Q: What does HSE06 give for the (1 0 1) surface of MnRh5In4 [No. 123] (d_slab = 12.4 Å)?
A: The work function Φ is 3.73 eV.

Task: estimate the LDA result for the (10-10) surface of RhAl6Ge2 [No. 189] (d_slab = 11.6 Å).
Answer: work function Φ 4.03 eV